Computed values

| Crystal | Symmetry | System | Functional | Remark | Result |
|---|---|---|---|---|---|
| bare (110)-oriented molybdenum surface | - | C atom (in CH3; bonded to 3 H, and to 3 Mo of the surface) of reacted AlHMe2 (split into CH3Al (on Mo), H (on Mo) and CH3 (on Mo)), coverage = 0.89/nm2 | r2SCAN+rVV10 | other products may be lower | C-H bond length (min) 1.11 Å; maximum bond distance r<sub>max</sub>(C–H) 1.12 Å; shortest C–Mo_surf bond distance 2.29 Å; longest C–Mo bond length to the surface 2.43 Å; Δz above the uppermost heavy atom of the adsorbate-free surface 1.8 Å |
| CF<sub>2</sub> adsorbed on hydroxylated α-quartz SiO<sub>2</sub>(0001) with 9.7 geminal OH groups per nm² | - | coverage 0.70 per nm², reacted: CHOF2 (with OH from the surface, on Si) | ωB97M-V//r2SCAN+rVV10 | the same calculation in r2SCAN+rVV10 missed its lab check; other products may be lower | adsorption energy with surface reaction, referenced to the gas-phase molecule (exothermic negative) -1.08 eV |
| Si | - | substitutional Sn atom next to interstitial C (Sn<sub>Si</sub>–C<sub>i</sub>), energetically preferred configuration in each charge state | HSE06 | - | thermodynamic transition level ε(0/-1) relative to the valence band maximum at a hydrostatic volumetric strain of -1.5% 1.040 eV; thermodynamic transition level ε(0/-1) relative to the valence band maximum at a hydrostatic volumetric strain of +1.5% 1.063 eV; ε(0/-1) − E<sub>VBM</sub> for the lowest-energy orientation under [110] uniaxial stress at -1% strain 0.975 eV; ε(0/-1) − E<sub>VBM</sub> for the lowest-energy orientation under [110] uniaxial stress at +1% strain 1.037 eV |
| the gas-phase reaction GaMe2(OtBu) → GaMe(OtBu) + Me | - | - | CCSD(T)//PBE0-D3(BJ) | not checked against measurements | bond-breaking enthalpy at 298 K 313.9 kJ/mol |
| Ru/o-Hf<sub>0.5</sub>Zr<sub>0.5</sub>O<sub>2</sub>/Ru stack in short circuit ((111)-oriented Pca2_1 film, (0001)-oriented metal) | - | 6 cation planes thick, ordered alloy, hcp Ru strained to fit the film, abrupt single-domain model, polarization counted from cubic fluorite, with 1/4 O removed for each outermost cation at its top interface, at the top electrode | LDA on r2SCAN+rVV10 geometries | the same calculation in r2SCAN+rVV10 missed its lab check; includes any change in the interface's bonding | n-type SBH difference between polarization states (away from minus toward the electrode) -0.18 eV |
| (10-10)-oriented AlN whose outermost Al atoms each carry one NH<sub>2</sub> and whose outermost N atoms each carry one H | - | Al atom (in C4H10Al; bonded to 2 C, and to 2 N of the surface) of the adsorbed product of the step N-H* + AlEt3 → N-AlEt2* + C2H6, coverage = 1.08/nm2 | r2SCAN+rVV10 | the product may have lower forms | Al-C bond length (min) 2.01 Å; maximum bond distance r<sub>max</sub>(Al–C) 2.02 Å; bond length between adsorbate Al and surface N 1.96 Å; Δz above the uppermost heavy atom of the adsorbate-free surface 0.2 Å |
| β-Si<sub>3</sub>N<sub>4</sub>(0001) with 6.0 × 10¹⁴ cm⁻² OH and 6.0 × 10¹⁴ cm⁻² NH | - | tricarbonyl(trimethylenemethane)ruthenium adsorbed on a full inhibitor layer of bis(dimethylamino)dimethylsilane (bound by SiMe2(NMe2)2 + H* → SiC4H12N* + C2H7N; 2.0 per nm²), 1.50 nm² periodic slab model | ωB97M-V//r2SCAN+rVV10 | not checked against measurements; the slab has a lower form | molecular adsorption energy (negative if bound) -0.42 eV |
| a shorted capacitor of wurtzite Al0.75Sc0.25N (0001) between Cr(111) electrodes | - | 8 cation planes thick, ordered alloy with zigzag chains of the rarer cation, bcc Cr strained to fit the film, abrupt single-domain model | r2SCAN+rVV10 | the same calculation in HSE06 missed its lab check; the electrode is strained by up to 7.1%; an electrode reconstructed; sensitive to spin | Schottky barrier for electrons Φ<sub>Bn</sub> (P away from the contact) 1.66 eV; φ<sub>Bn</sub> at the interface where P points from the film into the electrode 1.73 eV; φ<sub>Bp</sub> at the interface where P points from the electrode into the film 2.37 eV; depth of the valence-band maximum below the electrode Fermi level (P toward the interface) 2.30 eV |
| Hf<sub>0.5</sub>Zr<sub>0.5</sub>O<sub>2</sub>:Ge (Pca2₁, Ge on 6.25% of cation sites) | - | Hf<sub>15</sub>Zr<sub>15</sub>Ge<sub>2</sub>O<sub>64</sub> SQS (one configuration), (111) film, in-plane strain -1% biaxial, single domain, long axis labelled 1, polarization axis labelled 3 with its sense taken from the fluorite parent | r2SCAN+rVV10 | not checked against measurements | effective piezoelectric coefficient d<sub>33</sub>,f of a clamped film along the film normal -5.60 pm/V |
| methylated silica glass (SiCOH) with equal numbers of methyl groups and Si atoms (simulation cell Si<sub>22</sub>C<sub>22</sub>O<sub>33</sub>H<sub>66</sub>) | - | one Xe atom | r2SCAN+rVV10 | not checked against measurements; the glass is a bond-switching model | energy of solution at the energetically preferred site (w.r.t. the free gas, negative means bound, median of 5 model cells) -0.18 eV; E<sub>sol</sub> + ΔZPE (lowest-energy site, free-gas reference, negative if bound, median of 5 cells) -0.18 eV |
| zinc-blende InP | F-43m | H on P's site, in the growth that favours it most, with chemical potentials relative to the elements of -0.71 eV for H and -0.71 eV for P | r2SCAN+rVV10 with HSE06 band edges | not checked against measurements | energy of formation for net charge +2 with the electron chemical potential at the VBM 1.57 eV; energy of formation for net charge 0 with the electron chemical potential at the VBM 2.73 eV; energy of formation for net charge -1 with the electron chemical potential at the VBM 4.24 eV; energy of formation for net charge -2 with the electron chemical potential at the VBM 5.78 eV; formation energy (E<sub>F</sub> = E<sub>g</sub>/2) 2.73 eV |
| Si–N bond-breaking reaction between OH⁻ and a cluster mimicking silicon nitride (Si(NH<sub>2</sub>)<sub>2</sub>(OH)-N(SiH<sub>3</sub>)<sub>2</sub>) under aqueous conditions | - | associative attack at 1 molar etchant, with 3 more water molecules included explicitly | r2SCAN-D4/SMD//B3LYP-D4 | this method missed its lab check; the change with temperature is unreliable; ωB97M-V's Si-N barriers are far below those from measured etch rates | log10 of the reaction rate per bond in 1/s from the Eyring equation at 80 °C with 1 M etchant 3.8 |
| amorphous indium gallium oxide with an atomic In:Ga ratio of 1:5 | - | In atom (bonded to 6 O; 3.90 Å from the defect) at an O vacancy (charge +2; the missing O was bonded to 3 Ga; nearest metals Ga at 2.0 Å, Ga at 2.2 Å, Ga at 2.3 Å, Ga at 3.2 Å and Ga at 3.9 Å) | HSE06 on r2SCAN geometries | such values missed their lab check, which had only other elements; a learned potential made the glass | indium-115 quadrupolar coupling C_Q 165 MHz |
| polar Pca2₁ ZrO<sub>2</sub> containing Ca on 3.12% of cation sites together with compensating O-site vacancies on 1.56% of O sites | - | Zr<sub>31</sub>CaO<sub>63</sub> SQS (one configuration), (111) film, in-plane strain +3% biaxial, single domain, long axis labelled 1, polarization axis labelled 3 with its sense taken from the fluorite parent | PBEsol | not checked against measurements | elastic stiffness coefficient c11 (Voigt notation) 230 GPa; elastic stiffness coefficient c22 (Voigt notation) 341 GPa; elastic stiffness coefficient c33 (Voigt notation) 349 GPa; elastic stiffness coefficient c23 (Voigt notation) 106 GPa; elastic stiffness coefficient c13 (Voigt notation) 64 GPa; elastic stiffness coefficient c12 (Voigt notation) 83 GPa |
| Al<sub>3</sub>YN<sub>4</sub> | Cm | substitutional Si impurity at the Al site (Si<sub>Al</sub>), ordered alloy, Wyckoff position 2a, coordinated by 4 N at an average distance of 1.96 Å | r2SCAN | - | distance between Si and its nearest neighbor N in the +1 charge state 1.79 Å; Si off-site displacement, q = +1 0.13 Å; distance between Si and its nearest neighbor N in the -1 charge state 1.81 Å; Si off-site displacement, q = -1 0.33 Å |
| cyclo[CH(O)CHCHCHCH]* → CHCHCHCHCHO* on Rh(111) | - | - | rev-vdW-DF2 | not checked against measurements | reaction energy for separately adsorbed reactants and products -0.40 eV |